| Formula | System | Method | Remark | Result |
|---|---|---|---|---|
| interstitial hydrogen in amorphous indium gallium zinc oxide (In:Ga:Zn = 10:1:1) | number of atoms: 177, sample index: 4 | DFT (r2SCAN) | a learned potential made the glass; not checked against measurements | average site energy over all O sites, referenced to the lowest-energy configuration found, q = +1 0.91 eV; standard deviation of the energy over all O sites, charge +1 0.36 eV |
| H_i in a-In-Ga-O (In:Ga = 1:2) | number of atoms: 180, sample index: 5 | DFT (r2SCAN) | a learned potential made the glass; not checked against measurements | average site energy over all O sites, referenced to the lowest-energy configuration found, q = +1 0.85 eV; standard deviation of the energy over all O sites, charge +1 0.37 eV |
| H interstitial in amorphous Ga₂O₃ | number of atoms: 180, sample index: 3 | DFT (r2SCAN) | a learned potential made the glass; not checked against measurements | average site energy over all O sites, referenced to the lowest-energy configuration found, q = +1 0.92 eV; standard deviation of the energy over all O sites, charge +1 0.43 eV |
| interstitial hydrogen in amorphous indium gallium zinc oxide (In:Ga:Zn = 2:3:1) | number of atoms: 174, sample index: 7 | DFT (r2SCAN) | a learned potential made the glass; not checked against measurements | average site energy over all O sites, referenced to the lowest-energy configuration found, q = +1 0.93 eV; standard deviation of the energy over all O sites, charge +1 0.37 eV |
| O vacancy in amorphous In–Zn–O with a cation ratio In:Zn of 5:1 | number of atoms: 174, sample index: 1 | DFT (r2SCAN) | a learned potential made the glass; not checked against measurements | average energy across every O site after local relaxation only, relative to the most stable form found, +2 charge state 1.44 eV; standard deviation of the energy over all O sites at charge +2, each only locally relaxed 0.64 eV |
| V_O defect in amorphous In-Ga-Zn oxide, In/Ga/Zn = 1/3/6 | number of atoms: 154, sample index: 6 | DFT (r2SCAN) | a learned potential made the glass; not checked against measurements | average energy across every O site after local relaxation only, relative to the most stable form found, +2 charge state 1.91 eV; standard deviation of the energy over all O sites at charge +2, each only locally relaxed 0.78 eV |
| H interstitial in low-density amorphous InGaZnO₄ (5.53 g/cm³) | number of atoms: 168, sample index: 4 | DFT (r2SCAN) | a learned potential made the glass; not checked against measurements | average site energy over all O sites, referenced to the lowest-energy configuration found, q = +1 0.91 eV; standard deviation of the energy over all O sites, charge +1 0.40 eV |
| interstitial hydrogen in amorphous indium gallium zinc oxide (In:Ga:Zn = 2:1:1) | number of atoms: 171, sample index: 2 | DFT (r2SCAN) | a learned potential made the glass; not checked against measurements | average site energy over all O sites, referenced to the lowest-energy configuration found, q = +1 0.77 eV; standard deviation of the energy over all O sites, charge +1 0.40 eV |
| H interstitial in amorphous In₂O₃ | number of atoms: 180, sample index: 5 | DFT (r2SCAN) | a learned potential made the glass; not checked against measurements | average site energy over all O sites, referenced to the lowest-energy configuration found, q = +1 0.79 eV; standard deviation of the energy over all O sites, charge +1 0.41 eV |
| interstitial hydrogen in amorphous indium gallium zinc oxide (In:Ga:Zn = 1:1:4) | number of atoms: 156, sample index: 5 | DFT (r2SCAN) | a learned potential made the glass; not checked against measurements | average site energy over all O sites, referenced to the lowest-energy configuration found, q = +1 0.75 eV; standard deviation of the energy over all O sites, charge +1 0.36 eV |
| an O vacancy in amorphous In-Ga oxide (In:Ga = 1:5) | 180-atom sample no. 5 | DFT (r2SCAN) | a learned potential made the glass; not checked against measurements | average energy across every O site after local relaxation only, relative to the most stable form found, +2 charge state 1.81 eV; standard deviation of the energy over all O sites at charge +2, each only locally relaxed 0.62 eV |
| an O vacancy in amorphous Ga-Zn oxide (Ga:Zn = 1:1) | 162-atom sample no. 8 | DFT (r2SCAN) | a learned potential made the glass; not checked against measurements | average energy across every O site after local relaxation only, relative to the most stable form found, +2 charge state 2.37 eV; standard deviation of the energy over all O sites at charge +2, each only locally relaxed 0.93 eV |
| H_i in a-In-Ga-O (In:Ga = 1:1) | number of atoms: 180, sample index: 3 | DFT (r2SCAN) | a learned potential made the glass; not checked against measurements | average site energy over all O sites, referenced to the lowest-energy configuration found, q = +1 0.98 eV; standard deviation of the energy over all O sites, charge +1 0.37 eV |
| interstitial hydrogen in amorphous indium gallium zinc oxide (In:Ga:Zn = 3:1:1) | number of atoms: 168, sample index: 3 | DFT (r2SCAN) | a learned potential made the glass; not checked against measurements | average site energy over all O sites, referenced to the lowest-energy configuration found, q = +1 0.77 eV; standard deviation of the energy over all O sites, charge +1 0.39 eV |
| an O vacancy in amorphous Ga-Zn oxide (Ga:Zn = 5:1) | 174-atom sample no. 2 | DFT (r2SCAN) | a learned potential made the glass; not checked against measurements | average energy across every O site after local relaxation only, relative to the most stable form found, +2 charge state 1.89 eV; standard deviation of the energy over all O sites at charge +2, each only locally relaxed 0.77 eV |